First-principles data

crystal; space group; expt.; method; result
Hg2AuGaO4; P2/m, no. 10; -; r²SCAN; formation energy -0.8 eV per atom
Ir3Pt2Cu3; P-6m2, no. 187; -; r²SCAN; theoretical band gap 0.0 eV
Tl2CuTaSe4; Fddd, no. 70; -; HSE; theoretical band gap 2.2 eV
BaTi4O9; Pmmn, no. 59; band gap 3.7 eV; r²SCAN; theoretical band gap 3.2 eV
Co2Pt4Ga; C2/m, no. 12; -; r²SCAN; "largest atomic moment 2.11 μB; magnetisation 0.56 T; size of the spin polarisation at Fermi level 33 %; lead of parallel spins over the best other order 52 meV per magnetic atom"
ZrMo2GaC2; P63/mmc, no. 194; -; r²SCAN; magnetic moment 0.0 μB per atom
GaNbO4; Pnc2; -; HSE; theoretical band gap 4.7 eV
MnGeTe3; R-3; -; r2SCAN+rVV10; formation energy -0.3 eV per atom